formula  symmetry  theory  compression modulus [GPa]
ordered Mg0.5Hg0.5Te  I-42d, no. 122  r2SCAN  39
Sc6C3Se2  C2/m, no. 12  LDA  105
Ge2Te3  C2, no. 5  r2SCAN+rVV10  17
CuMnBr4  I-4, no. 82  r2SCAN  7
monoclinic Y2MoO6  -  r2SCAN+U  127
Sc2In2N  R-3m  r2SCAN  91
Li2CdGeS4  Pmn21  r2SCAN+rVV10  45
CrTi3Te6  R-3, no. 148  r2SCAN  44
Sr2MnTiO5  Ima2, no. 46  r2SCAN+U  120
BiIn2Te3  Immm, no. 71  r2SCAN+rVV10  44
Zr2RuGa3  Pm, no. 6  r2SCAN  128
La6BO6N3  Cmc21, no. 36  r2SCAN  133
Lu2Hf2O7  C2/m  r2SCAN  119
Cu2GeTe3  Imm2, no. 44  r2SCAN  55
K2Cu9CdV6O26  Pm  r2SCAN+U  96
perovskite GdVO3  -  r2SCAN+U  194